CeIr3Sn2 (P6mm) by DFT (r2SCAN) => calculated density 13.01 g/cm³, energy above the convex hull of competing phases 71 meV per atom, energy of cohesion 5.81 eV per atom, DOS at EF 0.64 per eV per atom
trigonal Nb₄₈CuC₂₄ (P3̄1m), no spin by DFT (r2SCAN) => calculated density 7.83 g/cm³, energy of cohesion 7.31 eV per atom, DOS at EF 0.387 per eV per atom
tetragonal K₂Hf₄Sb₄ON (P4/mmm) by DFT (r2SCAN) => calculated density 7.04 g/cm³, energy above the convex hull of competing phases 34 meV per atom, energy of cohesion 4.94 eV per atom, DOS at EF 0.24 per eV per atom
trigonal PbAl₂S₃ (P3̄m1) by DFT (r2SCAN) => calculated density 4.31 g/cm³, energy of cohesion 4.14 eV per atom, DOS at EF 0.13 per eV per atom
CaMg3Si4O12 (P2/c) by DFT (r2SCAN) => calculated density 3.19 g/cm³, energy above the convex hull of competing phases 15 meV per atom, energy of cohesion 6.12 eV per atom
orthorhombic HgCrO₄ (Pmn2₁) by DFT (r2SCAN) => calculated density 5.97 g/cm³, energy above the convex hull of competing phases 12 meV per atom, energy of cohesion 3.87 eV per atom; vs experimental value: HgCrO4 (P21/c): density = 6.14 g/cm³
rhombohedral MgFe₂O₄ (R3̄m) by r2SCAN+U+rVV10 => calculated density 4.26 g/cm³; vs experimental value: MgFe2O4 (spinel, Fd-3m): density = 4.51 g/cm³ (calculated from cell)
rhombohedral Ti₆TlB₁₁ (R3̄m) by DFT (r2SCAN) => calculated density 5.88 g/cm³, energy above the convex hull of competing phases 28 meV per atom, energy of cohesion 6.46 eV per atom, DOS at EF 0.21 per eV per atom
monoclinic Zn₁₆ReP₇N₂₄ (Pm) by r2SCANh => calculated density 5.81 g/cm³
Ni12GaTe20Cl3 (C2/m) by r2SCAN+rVV10 => calculated density 6.71 g/cm³, energy above the convex hull of competing phases 33 meV per atom, DOS at EF 0.46 per eV per atom
cubic RhBi₂ (Pa3̄) by r2SCAN+rVV10 => calculated density 11.82 g/cm³, energy above the convex hull of competing phases 105 meV per atom, energy of cohesion 3.73 eV per atom, DOS at EF 0.82 per eV per atom; vs experimental value: RhBi2 (α, P21/c): density = 11.86 g/cm³ (pycnometric)
trigonal RhTi₄Se₈ (P3̄m1) by DFT (r2SCAN) => calculated density 5.76 g/cm³, energy above the convex hull of competing phases 10 meV per atom, energy of cohesion 4.61 eV per atom, DOS at EF 0.48 per eV per atom